Simulation summary

r²SCAN molecular dynamics run on amorphous SiO2 with 4.1 Si-CH3 per nm², one impact of a neutral 25 eV Kr atom, incident along the normal, on a line that passes 0.98 Å from H 1.2 Å above the top and 1.54 Å from H 1.4 Å above the top, slab at 0 K, at the moment of the greatest force on the projectile (remark: one trajectory, not a mean; a learned potential made the glass) finished: instantaneous force on the projectile = 9.0 eV/Å, separation between the projectile and its nearest H neighbour = 1.98 Å, projectile depth d below the host's uppermost atom (d < 0 above it) = -1.67 Å